DFT results

formula & case & method & remark & log₁₀ of the uptake selectivity ratio, TiN(100) over Al₂O₃, at 150 °C \\
\hline
bare (100) face of TiN vs. amorphous Al₂O₃ with 7.2 OH per nm² & initial uptake of tetrakis(dimethylamido)molybdenum after the inhibitor (dimethylamino)trimethylsilane (100 Pa; a full layer wherever it stays), precursor gas at 10 Pa & transition-state theory on optB88-vdW//r²SCAN+rVV10 (no better than guessing on published processes) & r2SCAN+rVV10 missed its lab check on sticking probabilities; first steps on ideal surfaces, not a film's selectivity; one patch of a glass that a learned potential made; the slab has a lower form; this approach missed its lab check on selectivity & 27.3 \\